First-principles data

Formula, Symmetry, Theory, Result
SrPt5Si2, Immm, r2SCAN, compression modulus 162 GPa
triclinic Na8Li9Fe4O16, "P1, #1", r2SCAN+U, shear modulus of elasticity 36 GPa; elastic modulus 89 GPa